Computed values

Compound & Symmetry & Theory & low-frequency dielectric constant \\
\hline
Fr$_3$HF$_2$ & P$\bar{3}$m1 & DFT (r2SCAN) & 9.8 \\